Simulation summary

SevenNet-0+D3(BJ) (machine-learned potential) gives Li3PSe3S (Cm) an E_form of -0.83 eV/atom.
r²SCAN predicts that a neutral vacancy on the B sublattice in AlB2-type HfB2 (#191) (24-atom cell, B-rich) has an E_form of 3.76 eV.
GGA-PBEsol gives Si replacing Al (site 1 of 2) in Ga2AlAs3 (#1) (1 in 4) a length of lattice vector a of 4.043 angstrom, a unit-cell parameter b of 6.966 angstrom, a cell length c of 10.64 angstrom, an average distance from the dopant site to its 4 nearest neighbors of 2.418 angstrom and a change in cell volume per atom of 0.366 %.
LAK gives a 2D slab of MoW3S8 an E_vac − E_VBM of 5.98 eV.
SCAN gives Au replacing Li in LiSb (#123) (1 in 16) (remark: doubtful) an energy of substitution of 1.53 eV.
LDA predicts that a neutral Ga interstitial in GaP (R-3m) (28-atom cell) has a largest displacement of a host atom of 0.208 angstrom.
PBEsol+D3(BJ)-ATM predicts that a neutral vacancy on the Se sublattice in a sheet of HfSe2 (36-atom cell, Hf-rich) (remark: doubtful: it includes the strain energy of another functional's geometry) has an E_form of 1.29 eV.
LDA predicts that Te replacing Br in Cs2SnBr2I4 (#139) (1 in 8) (remark: doubtful: the moment doesn't fit the electron count, so bands are partly filled on this k-mesh) has a net magnetic moment of the simulation cell (spin only) of 1.25 Bohr magnetons and a largest local magnetic moment (spin contribution) of 0.914 Bohr magnetons.
GGA-PBE predicts that Sc2GaAl3N6 (#12) (remark: doubtful) has a conduction-band effective mass of 0.48 m_e.
r²SCAN gives a neutral vacancy on the Ni sublattice (site 2 of 3) in Fe3CoNi8 (#65) (24-atom cell, from the pure elements) (remark: doubtful: it includes the strain energy of another functional's geometry) an E_form of 1.98 eV.
GGA-PBE predicts that InGa3N4 (P-43m) has a vt (polycrystal) of 3.709 km/s and a Debye temperature from elastic constants of 525.6 K.
Experiment gives bulk In2O3 (bixbyite, Ia-3) an optical gap of 3.71 eV. PBE0@PBE predicts that the (0001) surface plane of rhombohedral In2O3 (4.9 Å film) has a computed minimum direct band gap of 3.273 eV.